Calculated properties

- tetragonal YBiSbO4Br (space group I4/mmm): DFT-HSE06 (remark: doubtful: it includes the strain energy of another functional's geometry) ΔE_mix vs. P4/mmm YBi2O4Br and P4/mmm YSb2O4Br -18.72 meV/atom